{"formula": "gaseous [(TaF5)2]⁺", "case": "doublet, cation of: tantalum pentafluoride dimer", "xc": "ωB97X-D3(BJ)", "q_Hirshfeld per Ta atom [e]": 1.04, "Hirshfeld q_min(F) [e]": -0.14, "most positive Hirshfeld charge on a single F atom [e]": -0.02, "Hirshfeld spin population on each Ta atom": 0.01, "lowest spin population on an individual fluorine atom from Hirshfeld analysis": 0.00, "max. Hirshfeld spin on any one F atom": 0.50}
{"formula": "O in place of one Al atom in the top plane of the Al/Ru-terminated RuAl(110) surface", "case": "O relaxes off the site", "xc": "rev-vdW-DF2", "remark": "metastable, as the impurity lies lower away from the site", "O z-coordinate relative to the top atoms of the clean slab (positive towards vacuum) [angstrom]": 1.22, "distance of O from the ideal lattice position [angstrom]": 2.14, "O–Ru nearest-neighbour distance [angstrom]": 1.87, "Bader charge on O [e]": -0.78, "Δr_max (host atoms) [angstrom]": 0.25}
{"formula": "amorphous MoO3 with 4.1 OH per nm² (a model of molybdenum's native oxide)", "case": "reaction O-H* + MoF6 → O-MoF5* + HF, 1.46 nm² cell, gas at 10 Pa", "xc": "transition-state theory on HSE06-D3(BJ)//r²SCAN+rVV10", "remark": "r2SCAN+rVV10 missed its lab check on sticking probabilities; a higher saddle may lie on the way; an unconfirmed saddle; an upper limit; from a constrained structure, not a true saddle; one patch of a glass that a learned potential made", "log10 of the net turnover frequency in s⁻¹ at 150 °C, neglecting competing reactions": -9.4, "log10 of the net turnover frequency in s⁻¹ at 250 °C, neglecting competing reactions": -7.6, "log10 of the net turnover frequency in s⁻¹ at 350 °C, neglecting competing reactions": -6.4, "log10 of the net turnover frequency in s⁻¹ at 450 °C, neglecting competing reactions": -5.5}
{"formula": "interstitial H at the Σ9 (221)[1-10] symmetric tilt grain boundary in fluorite CoSi2", "case": "lowest-energy site, one solute atom per 1.27 nm²", "xc": "r2SCAN meta-GGA", "distance between the hydrogen solute and its closest cobalt neighbor [angstrom]": 1.58, "distance between the hydrogen solute and its closest silicon neighbor [angstrom]": 2.16, "Bader partial charge of the H impurity atom [e]": -0.21, "hydrogen solute atomic volume from Voronoi analysis [Å^3]": 10.2}
{"formula": "gas-phase reaction SiMe3(iPr) → SiHMe3 + propene", "xc": "ωB97M-V//PBE0-D3(BJ)", "remark": "not checked against measurements", "single-step barrier height in enthalpy at 298 K [kJ/mol]": 374.9, "activation Gibbs energy ΔG‡ at 298 K and 1 bar for a single step [kJ/mol]": 375, "activation Gibbs energy ΔG‡ at 500 K and 1 bar for a single step [kJ/mol]": 375, "activation Gibbs energy ΔG‡ at 700 K and 1 bar for a single step [kJ/mol]": 377}
{"formula": "gas-phase DI channel e⁻ + SbClBr2 → 2e⁻ + SbClBr⁺ + Br", "xc": "CCSD(T)//ωB97X-D3(BJ)", "remark": "not checked against measurements", "thermodynamic threshold energy at 0 K [eV]": 10.91}
{"formula": "bare tungsten(110)", "case": "reaction Mo(PhEt)2 → C16H19Mo* + H* (by C-H scission; Mo(PhEt)2 = bis(ethylbenzene)molybdenum) at a full inhibitor layer of butanethiol (bound by BuSH → C4H9* + S* + ½ H2; 2.7 per nm²), less one molecule per cell,, 1.48 nm² supercell", "xc": "rev-vdW-DF2//r²SCAN+rVV10", "remark": "not checked against measurements", "activation energy E_a referenced to the adsorbed state [eV]": 0.42}
{"formula": "the reaction (Cp)* + O* → cyclo[CCHCHCHCH]* + OH* on Mo(321)", "xc": "optB88-vdW//rev-vdW-DF2", "remark": "not checked against measurements", "ΔE_r (each adsorbed species calculated separately) [eV]": 0.49}
{"formula": "orthorhombic ZrBi2", "sg": "Pnnm", "case": "structure optimized with r2SCAN, axes chosen so that b > a > c", "xc": "HSE06 hybrid DFT", "remark": "without dispersion, so weakly bound layers or chains may lie too far apart", "Sharvin conductance per unit area through the (111) plane [×10¹⁵ S/m²]": 0.0858}
{"formula": "α-cristobalite SiO2(101) with 4.9 single silanols per nm²", "case": "etch step (*O)3SiF + H2(g) → (*O)2SiHF + *OH (H2 breaking the Si-O back bond), 1.63 nm² cell", "xc": "r²SCAN+rVV10", "ZPE(TS) − ZPE(adsorbed reactant) [eV]": 0.08, "zero-point energy difference, transition state minus isolated reactants [eV]": 0.11, "ZPE correction to the reactant adsorption energy [eV]": 0.03, "ZPE correction to the reaction energy (separated reactants → product) [eV]": 0.23}
{"formula": "β-Ga2O3", "sg": "C2/m", "case": "In on Ga's site, octahedral Ga site, neutral, 1e20 defects/cm³, axes b < c < a", "xc": "HSE06 (partly with r²SCAN force constants) + T-matrix and Boltzmann transport", "remark": "the same calculation in r2SCAN missed its lab check", "lattice thermal conductivity along the a axis at 300 K [W/(m K)]": 11.5, "κ_ph (∥ b, T = 300 K) [W/(m K)]": 18.3, "lattice thermal conductivity κ_L along c* at 300 K [W/(m K)]": 15.3}
{"formula": "(0001) Al0.25Ga0.75N capped with Al2O3", "case": "O atom (bonded to 3 Al at 1.77 to 2.01 Å; 4.5 Å from the defect's centre; 5.1 Å into the amorphous Al2O3 from the interface at the N face (000-1) of Al0.25Ga0.75N) at an O vacancy (charge +2; 3.2 Å into the amorphous Al2O3 from the interface at the N face (000-1) of Al0.25Ga0.75N) in a stack", "xc": "PBEsol ΔSCF on HSE06 geometries", "remark": "atoms' shifts narrowly missed their lab check; one small model of the interface; the glass has partly ordered; includes a wider rearrangement of the stack; atoms move off their sites", "O 1s binding energy shift with respect to the same atom without the defect [eV]": 0.02, "ΔE_B^initial(O 1s) vs. the same atom without the defect [eV]": 0.14, "final-state contribution to the O 1s core-level shift relative to the same atom without the defect [eV]": -0.12}